Simulation summary

formula  symmetry  system  theory  remark  result
low-cristobalite SiO₂(101) (single-silanol coverage: 4.9 nm⁻²)  -  band of the O-H stretch of OH bonded to Hf (the lower in wavenumber of 2 such; one mode per cell) at the reacting site after the step Hf-O-H* + SiH(NMe2)3 → Hf-O-SiH(NMe2)2* + HNMe2 (earlier: HfCl4 binds at O-H and loses Cl as HCl, then H2O replaces the grafted group's Cl with OH, releasing HCl (three times)), A_cell = 1.6 nm²  rev-vdW-DF2  such values missed their lab check in r2SCAN+rVV10; the product may have lower forms  ω_harm 3688 cm-1
polar orthorhombic hafnium oxide  Pca2₁, #29  H at an interstitial site complexed with a vacancy on the O sublattice (Hᵢ–V_O), charge -1, at a 4-fold site of O, C1 symmetry, local vibrational mode: the 2nd highest of 3  HSE06 at r²SCAN's lattice  -  harmonic vibrational wavenumber 1396 cm-1
4H-SiC  P63mc  Mg on Si's site, 4H polytype, charge -1, nearly C3v symmetry, local vibrational mode: the highest of 4, mostly of atoms other than the defect's Mg, in a phonon gap  RPBE at r²SCAN's lattice  its lab check passed, but had no case like this  harmonic vibrational frequency (96-site supercell, single k-point) 696 cm-1
AlN(10-10) slab with a single H adsorbed on every top-layer N and a single NH₂ on every top-layer Al  -  band of the wag of NH2 bonded to Al (mixed with the rock of NH2 bonded to Al; the higher in wavenumber of 2 such; one mode per cell) at the reacting site after the step N-H* + HfCl4 → N-HfCl3* + HCl, A_cell = 0.9 nm²  DFT-PBEsol  the product may have lower forms  ω_harm 655 cm-1
2×1-reconstructed (100) face of silicon with each row consisting of identically oriented OH–Si–Si–H dimers  -  band of the Hf-Cl stretch of Cl bonded to Hf (3 modes per cell) at the reacting site before the step O-H* + O-HfCl3* → (O)2HfCl2* + HCl (earlier: HfCl4 binds at O-H and loses Cl as HCl), A_cell = 1.2 nm²  rev-vdW-DF2  -  intensity-weighted band center in the harmonic approximation 355 cm-1
2H-molybdenum disulfide  P6₃/mmc, #194  W atom occupying a Mo lattice site complexed with a C atom occupying a S lattice site (W_Mo–C_S), 2H polytype, at the measured lattice, charge 0, Cs symmetry, local vibrational mode: the 3rd highest of 3  RPBE  -  harmonic vibrational wavenumber 599 cm-1
bare (111)-oriented Ir  -  band of the antisymmetric deformation of CH3 bonded to Pt (6 modes per cell) at the reacting site after the step Pt(MeCp)Me3 → C9H15Pt* + H* (Pt(MeCp)Me3 dissociates at a C-H bond of the ring's methyl), A_cell = 1.0 nm²  rev-vdW-DF2  such values missed their lab check in r2SCAN+rVV10; the product may have lower forms  intensity-weighted band center in the harmonic approximation 1403 cm-1
Ru(0001), with a quarter layer of O in hcp hollows (2×2)  -  band of the rock of CH3 bonded to N (mixed with the antisymmetric deformation of CH3 bonded to N; the higher in wavenumber of 2 such; 4 modes per cell) at the reacting site after the step Ti(NMe2)4 → Ti(NMe2)3* + NMe2*, 1.0 nm² cell  DFT-PBEsol  such values missed their lab check in r2SCAN+rVV10; the product may have lower forms  intensity-weighted band center in the harmonic approximation 1212 cm-1
α-Al2O3  R-3c  C on Al's site next to La on Al's site, charge +1, C1 symmetry, local vibrational mode: the 2nd highest of 3  PBEsol at r²SCAN's lattice  its lab check passed, but had no case like this  harmonic vibrational wavenumber 1388 cm-1
amorphous InGaZnO₄ surface model (OH coverage = 6.9 nm⁻²)  -  band of the skeletal bend at Si bonded to four O (mixed with the skeletal bend at O bonded to C and Si; the lower in wavenumber of 2 such; 5 modes per cell) at the reacting site after the step O-H* + Si(OEt)4 → O-Si(OEt)3* + EtOH, A_cell = 1.2 nm²  DFT-PBEsol  such values missed their lab check in r2SCAN+rVV10; one small patch, and a learned potential made the glass; the product may have lower forms; less sure, as it couples to atoms that were held  intensity-weighted band center in the harmonic approximation 382 cm-1
alpha-quartz germanium dioxide  P3₁21, #152  B atom occupying a Ge lattice site (B_Ge), charge -1, C2 symmetry, local vibrational mode: the highest of 4, in a phonon gap  PBEsol at r²SCAN's lattice  its lab check passed, but had no case like this  harmonic vibrational wavenumber 777 cm-1
wurtzite GaN  P63mc  Ca on Ga's site next to interstitial F, charge -2, Cs symmetry, local vibrational mode: the 3rd highest of 8 found about its light atoms, mostly of atoms other than the defect's F  HSE06 at r²SCAN's lattice  further local modes may be missing  harmonic vibrational wavenumber 788 cm-1
cadmium telluride  -  P atom occupying a Te lattice site complexed with a Cl atom occupying a Te lattice site (P_Te–Cl_Te), charge 0, Cs symmetry, local vibrational mode: the 3rd highest of 4, mainly a stretch of Cd-P  PBEsol at r²SCAN's lattice  -  harmonic vibrational frequency (64-site supercell, single k-point) 275 cm-1
β-Si₃N₄(0001) covered with NH₂ (6.0 nm⁻²) and NH (6.0 nm⁻²)  -  band of the antisymmetric N-H stretch of hydrogen-bonded NH2 bonded to Si (one mode per cell) at the reacting site after the step N-H* + RuCp2 → N-Ru(C5H5)* + CpH, A_cell = 1.5 nm²  HSE06-D3(BJ)  such values missed their lab check in r2SCAN+rVV10; the product may have lower forms  ω_harm 3623 cm-1
cubic indium oxide  -  Si atom occupying an In lattice site complexed with a N atom occupying an O lattice site (Si_In–N_O), charge +4, C1 symmetry, local vibrational mode: the highest of 6 found about its light atoms, shared by the defect's Si and N  RPBE at r²SCAN's lattice  its lab check passed, but had no case like this; the defect has a further local mode, which wasn't calculated  harmonic vibrational wavenumber 962 cm-1
otherwise H-covered Ge(110)  -  loss peak (mostly the Ge-H stretch of GeH bonded to three Ge; the lower in wavenumber of 2 such) in the infrared difference spectrum (after less before, reacting groups only, field normal to the surface, 20 cm-1 line width) of the step B2H6(g) → BH3* + BH3(g) (at two bonded surface atoms (bare Ge and bare Ge)), 1.4 nm² cell  r²SCAN+rVV10  the product may have lower forms  ω_harm 2021 cm-1
bare (110)-oriented Mo  -  band of the C-H stretch of CH3 bonded to N (the lower in wavenumber of 2 such; 2 modes per cell) at the reacting site before the step NMe2* → MeN=CH2* + H* (earlier: NMe2 is adsorbed alone), A_cell = 1.1 nm²  rev-vdW-DF2  such values missed their lab check in r2SCAN+rVV10  intensity-weighted band center in the harmonic approximation 2781 cm-1
bare (111)-oriented Rh  -  band of the antisymmetric deformation of CH3 bonded to Al and Rh (mixed with the antisymmetric deformation of CH3 bonded to Al; the higher in wavenumber of 2 such; one mode per cell) at the reacting site before the step Cl* + AlMe2* → AlMe2Cl (earlier: AlMe2Cl monomer dissociates at its bond to Cl), A_cell = 1.0 nm²  DFT-PBEsol  such values missed their lab check in r2SCAN+rVV10  ω_harm 1374 cm-1
zinc telluride  -  H at an interstitial site complexed with a P atom occupying a Te lattice site (Hᵢ–P_Te), charge 0, C3v symmetry, local vibrational mode: the 3rd highest of 7 found about its light atoms, 2-fold degenerate  RPBE at r²SCAN's lattice  the defect has a further local mode, which wasn't calculated  harmonic vibrational frequency (64-site supercell, single k-point) 324 cm-1
W(110) with 0.5 ML O in threefold hollows, (2×1)  -  band of the rock of CH3 bonded to Si (mixed with the antisymmetric Si-C stretch of CH3 bonded to Si; the 3rd highest in wavenumber of 3 such; 3 modes per cell) at the reacting site after the step SiMe3(NMe2) → SiMe3* + NMe2*, A_cell = 1.1 nm²  rev-vdW-DF2  such values missed their lab check in r2SCAN+rVV10; the product may have lower forms  intensity-weighted band center in the harmonic approximation 665 cm-1
one-third dissociated H₂S monolayer on zinc-blende ZnS(110) (one molecule per surface Zn, fragments SH and H)  -  band of the free S-H stretch of weakly hydrogen-bonded SH2 bonded to Zn (one mode per cell) at the reacting site after the step S-H* + HfCl4 → S-HfCl3* + HCl, A_cell = 1.2 nm²  DFT-PBEsol  the product may have lower forms  ω_harm 2579 cm-1
sinoite (disilicon dinitride oxide)  -  P atom occupying a Si lattice site complexed with a B atom occupying a Si lattice site (P_Si–B_Si), charge 0, C1 symmetry, local vibrational mode: the highest of 2, mainly a stretch of O-P  PBEsol at r²SCAN's lattice  its lab check passed, but had no case like this; may lie within the host's longitudinal optical band  harmonic vibrational wavenumber 1203 cm-1
magnesium oxide  -  Sc atom occupying a Mg lattice site complexed with a B atom occupying a Mg lattice site (Sc_Mg–B_Mg), charge +1, Cs symmetry, local vibrational mode: the highest of 3  DFT-r2SCAN  its lab check passed, but had no case like this  harmonic vibrational wavenumber 780 cm-1; harmonic LVM frequency for ¹⁰B instead of ¹¹B at the defect B site 806 cm-1
hexagonal lanthanum oxide  P-3m1, #164  N atom occupying an O lattice site complexed with an Al atom occupying a La lattice site (N_O–Al_La), charge -1, at a 4-fold site of O, C1 but nearly Cs symmetry, local vibrational mode: the 2nd highest of 4, mainly a stretch of O-Al  PBEsol at r²SCAN's lattice  its lab check passed, but had no case like this  harmonic vibrational wavenumber 604 cm-1